Computed values

Al5As3Se3 (space group Pmm2) | HSE06 | electronic part of the relative permittivity (εel) 6.56 | optical index n 2.56 | birefringence 0.028 | reflectance in the transparent region below the gap 0.192 | electronic polarizability volume 41.1 Å³ per formula unit